Crystal; Space group; System; Theory; Remark; Result
α-quartz SiO2; P3221; +2.4% shear strain between [11-20] and [0001]; PBEsol; -; "median optical excitation energy 12.79 eV; strain energy E_s 1.222 meV/atom; shear stress 1.267 GPa"
BaCo6As2; P4/mmm, #123; +0.8% isotropic strain within the (001) plane; r2SCAN; -; calculated bandgap energy 0.00 eV
Ni2CoCuSn4; P-3m1; -; LAK; -; electronic density of states near the Fermi level (within about 0.2 eV) 0.545 states/eV per atom
Ba3Ge4; Cmmm, #65; -0.5% isotropic strain within the (001) plane; r2SCAN; -; longest Ba bond length in the first coordination shell 3.915 angstrom
PbSiP2; P3m1, #156; -; optB88-vdW; -; atomic volume 27.2 A^3/atom
Cd3Sn2S3Te2; R3m, #160; -; PBEsol; -; "density ρ 6.385 g cm⁻³; average distance from each atom to its closest neighbor 2.818 angstrom; lattice parameter a 4.095 angstrom; lattice parameter c 49.76 angstrom; ⟨d_NN⟩ (Cd site, 6-fold coordination) 2.839 angstrom"
SrAgAl3Ga3; P4mm, #99; -1.5% isotropic strain within the (100) plane; SCAN; -; electronic density of states near the Fermi level (within about 0.2 eV) 0.239 states/eV per atom
BaMnAs; P4/nmm, #129; external pressure of 4.5 GPa; PBEsol; doubtful; lattice parameter c 8.350 angstrom
C8H26Al2N4; P-1, #2; ε_biax = +2% in the (001) plane, all other strains zero; r²SCAN+D3(BJ); -; calculated lowest direct bandgap 4.208 eV
LuAgSe2; P-421m, #113; -; r2SCAN; -; wavenumber of the lowest-lying optical phonon at the Brillouin zone centre (negative if imaginary) 37.79 1/cm
PbHgTe2; C2/m, #12; -; r2SCAN; -; atomic volume 31.5 A^3/atom
Co3Pt4Cu5; P3m1, #156; -; PBEsol; -; "electronic density of states near the Fermi level (within about 0.4 eV) 0.753 states/eV per atom; degree of spin polarisation around E_F -33.32 %; polycrystalline shear modulus in the Voigt-Reuss-Hill approximation 80.10 GPa; Hill-averaged Young's modulus 214.1 GPa; elastic modulus C11 382.8 GPa; elastic modulus C12 168.6 GPa"